Computed values

trigonal SrMg5Sb4 (space group P-3m1, no. 164) by r2SCAN with spin–orbit coupling (remark: The undoped crystal's own electrons and holes change the coefficient by 10 μV/K or more up to 10¹⁸ per cm³ at 600 K and up to 10¹⁹ at 900 K, and the second set's often at heavier doping and lower temperature too. Those values hang on the gap, and on giving electrons and holes the same relaxation time. r2SCAN usually makes a gap too narrow. HSE06 gives these bands a gap of 0.71 eV) -> S_undoped(600 K) with DOS scattering 275 uV/K, S_undoped(900 K) with DOS scattering 83 uV/K